First-principles data

crystal; system; functional; remark; energy change on desorption of the etch product [eV]
sixfold-coordinated site on the α-AlF3 (01-12) surface; reaction Al(Me2amd)3* → Al vacancy + Al(Me2amd)3(g) (Me2amd = N,N'-dimethylacetamidinate) at a top Al atom (originally bonded to 6 F), 1.92 nm² cell; rev-vdW-DF2//r2SCAN+rVV10; "not checked against measurements; a state may be metastable"; 3.69